DFT results

Al3Ge2Y3 in Cmcm by r²SCAN => interband contribution to ε2 at 3 eV 15, interband contribution to ε2 at 5 eV 8.4
B3Ba3FO9Zn2 in Pnma by r²SCAN => cell volume per atom 14.0 Å³ per atom
C14H16CdN10O8 in P-1 by r2SCAN+rVV10 => energy offset between the first and second valence bands 0.02 eV
Al3In2PdY3 in P-62m by r²SCAN => Al quadrupolar coupling constant CQ (absolute value) 5.09 MHz, max. NQR freq. (Al) 1.49 MHz
C38H30CuN4O4 in P-1 by r2SCAN+rVV10 => avg. Bader vol. (N) 13.6 Å³, avg. Bader vol. (H) 6.0 Å³, avg. Bader vol. (Cu) 11.3 Å³, avg. Bader vol. (C) 10.1 Å³, avg. Bader vol. (O) 14.7 Å³
Ir2PtRh6 in C2/m by r²SCAN => unscreened plasma frequency 7.27 eV, vF,rms 4.89 ×10⁵ m/s, ρ0λ product 4.90 ×10⁻¹⁶ Ω m², ħω_p,min 7.17 eV, largest principal plasma frequency 7.42 eV, resistivity × MFP along the best axis 4.73 ×10⁻¹⁶ Ω m²
MoRuZn in I4mm by r²SCAN => molybdenum electric field gradient (Vzz) 2.76 ×10²¹ V/m², electric field gradient asymmetry η at the molybdenum nucleus 0.00, Mo quadrupolar coupling constant CQ (absolute value) 1.47 MHz, max. NQR freq. (Mo) 0.441 MHz, ruthenium electric field gradient (Vzz) -5.03 ×10²¹ V/m², electric field gradient asymmetry η at the ruthenium nucleus 0.00
AuPd2Sc2 in C2/c by r²SCAN => interband contribution to ε2 at 3 eV 12, interband contribution to ε2 at 5 eV 8.3
GaNi6Ru in Fmmm by r²SCAN => local magnetic moment on Ru 1.02 μB, local magnetic moment on Ga -0.04 μB
Na4P2PdS8 in P-1 by r²SCAN => [011] hole mass 1.4 m_0, effective mass of holes in a direction inclined at 15° to [11−1] 1.6 m_0, hole effective mass at 16 degrees from the crystallographic a direction 9.1 m_0
Ag2Ga2Sr in I4/mmm by r²SCAN => avg. Bader vol. (Sr) 20.0 Å³, avg. Bader vol. (Ag) 25.3 Å³, avg. Bader vol. (Ga) 20.2 Å³
GeO4V in I41md by r2SCAN+U => cell volume per atom 9.6 Å³ per atom
PSe4Sm in P-1 by r2SCAN+rVV10 => mdh* 3.2 m_0, effective density of states in the valence band at 300 K 1.5e+20 cm⁻³, energy offset between the first and second valence bands 0.09 eV
Ca2Ge3IrNi4 in P-4m2 by r²SCAN (remark: metallic, and in good metals electrons carry most of the heat) => B/G 3.25, speed of sound (longitudinal) 4.75 km s⁻¹, transverse sound velocity 2.22 km s⁻¹, Debye velocity 2.50 km s⁻¹, ΘD 295 K, κ_min 0.81 W/m-K
Nb2Rh6B in Fm-3m by r²SCAN => density of states at the Fermi level 0.55 per eV per atom
barium chlorovanadate apatite by r²SCAN => heat of formation -3.15 eV atom⁻¹